Formula, Space group, Functional, Average Bader charge of Li [e], Average Bader charge of Mn [e], Average Bader charge of Pa [e], Average Bader charge of Se [e]
PaMn2Li3Se6, C2/m, DFT (r2SCAN), 0.90, 1.19, 2.18, -1.21